First-principles data

crystal & symmetry & case & functional & remark & formation energy E$_f$ [eV] \\
\hline
HfSn2S2Se4 & - & neutral Se vacancy (next to 2 Hf and 1 Sn) in a sheet, 27-atom cell, from the pure elements & SCAN+rVV10 & doubtful: it includes the strain energy of another functional's geometry & 1.7 \\
Ge$_3$Si$_5$Sn$_4$ & Pm, no. 6 & neutral Si$_\text{i}$, 24-atom supercell, elemental reference states & PET-OMAD-S (machine-learned potential) & - & 2.3 \\
CaNiCuSi2 & I-4m2 & neutral Ca vacancy, 25-atom cell, from the pure elements & PBEsol & - & 3.8 \\
AlMo$_6$Pt & P$\bar{4}$m2, no. 115 & neutral O$_\text{i}$, 32-atom supercell, elemental reference states & PBEsol & - & 0.1 \\
ordered LaIr$_2$Sn$_{1.5}$Ge$_{0.5}$ & P$\bar{4}$m2, no. 115 & neutral Sn$_\text{Ir}$ (site 1 of 3), 30-atom supercell, elemental reference states & vdW-DF-cx & doubtful: it includes the strain energy of another functional's geometry & 0.9 \\
S$_4$Se$_4$VW$_3$ & P3m1, no. 156 & neutral Vac$_\text{S}$ (site 1 of 4), 36-atom supercell, elemental reference states & HSE06+D3(BJ) & doubtful: it includes the strain energy of another functional's geometry & 4.2 \\
Bi$_2$Sb$_4$SeTe$_8$ & P3m1, no. 156 & neutral Cu$_\text{i}$, 45-atom supercell, elemental reference states & r²SCAN+D3(BJ)-ATM & - & 1.0 \\
HfTiN2 & I41/amd & neutral Ti vacancy, 32-atom cell, from the pure elements & MACE-MPA-0 (machine-learned potential) & - & 2.5 \\
AlCuGa$_4$O$_8$ & F$\bar{4}$3m, no. 216 & neutral V$_\text{O}$ (next to 1 Cu and 3 Ga), 28-atom supercell, elemental reference states & r²SCAN+rVV10 & - & 4.0 \\
ordered Sc$_{1.5}$Al$_{1.5}$NO$_3$ & C2/m, no. 12 & neutral V$_\text{N}$, 28-atom supercell, elemental reference states & AM05 & doubtful: it includes the strain energy of another functional's geometry & 4.3 \\
AsAuC$_2$Ti$_4$ & P$\bar{6}$m2, no. 187 & neutral V$_\text{C}$, 32-atom supercell, elemental reference states & OFR2 & doubtful: it includes the strain energy of another functional's geometry & 2.9 \\
ordered Sn$_{0.5}$Ge$_{0.5}$Te & C2, no. 5 & neutral V$_\text{Sn}$ (site 3 of 3), 36-atom supercell, elemental reference states & vdW-DF2 & doubtful: it includes the strain energy of another functional's geometry & 0.4 \\